Calculated properties

| crystal | system | theory | remark | contrib. of named motion to band [%] |
|---|---|---|---|---|
| (101) surface of α-cristobalite SiO2 with 4.9 Q³ silanols/nm² | band of the Si-O stretch of OH bonded to Si (mixed with the motion of the slab's own bonds; the higher in wavenumber of 2 such; one mode per cell) at the reacting site after the step O-H* + Hf(MeCp)2Me(OMe) → O-Hf(MeCp)2(OMe)* + CH4, simulation cell of 1.6 nm² | r²SCAN+rVV10 | the product may have lower forms | 70 |